First-principles data

baddeleyite-type HfO2, Sc_{Hf}–W_{Hf} complex, charge 0, spin 1/2, about C1 symmetry, nucleus: O with 1 W at 1.92 Å and 2 Hf at 2.15 to 2.18 Å, 1.92 Å from the atom with the most spin; PBEsol on HSE06 geometries; isotropic ¹⁷O HFCC 3.35 MHz; anisotropic part b of the ¹⁷O hyperfine interaction (A∥ = a_iso + 2b) -5.34 MHz; net spin within the atom's Voronoi cell 0.036 electrons
alpha-Al2O3 (space group R-3c), Re_{Al} center, charge +1, spin 3/2, about C3 symmetry, nucleus: O with 4 Al at 1.82 to 1.98 Å, 3.85 Å from the atom with the most spin, mean of 3 alike; HSE06; isotropic ¹⁷O HFCC -1.14 MHz; anisotropic part b of the ¹⁷O hyperfine interaction (A∥ = a_iso + 2b) -0.33 MHz; ¹⁷O NQCC 2.29 MHz; asymmetry parameter η 0.44; net spin within the atom's Voronoi cell 0.003 electrons; local p-channel spin population (PAW-sphere projection) 0.002 electrons